Nb₃Al₃C₅ (P6₃/mmc) was studied in SevenNet-0 (machine-learned potential), where its elastic constant C44 equals 101.4 GPa, its Poisson's ratio (Hill average) equals 0.289, its longitudinal speed of sound in a polycrystal equals 7.848 km/s, its transverse speed of sound in a polycrystal equals 4.271 km/s and its elastic Debye temperature equals 626.8 K.

TaMo₃ (Cmmm) was studied in LDA, where its volume equals 15 Å³/atom.